According to transition-state theory on HSE06-D3(BJ)//r2SCAN+rVV10, tricarbonyl(trimethylenemethane)ruthenium adsorbed on a full inhibitor layer of (dimethylamino)trimethylsilane (bound by SiMe3(NMe2) + H* → SiC3H9* + C2H7N; 3.1 per nm²), less one molecule per cell, on (-111) facet of monoclinic HfO<sub>2</sub> bearing 2.3 terminal and 2.3 bridging hydroxyl (OH) groups per square nanometer (surface cell area 1.31 nm²) (remark: not checked against measurements; the reference layer relaxed to a lower form; with estimated vibrations) has a log10 of the first-order rate constant for molecular desorption in s⁻¹ at 150 °C of 12.6.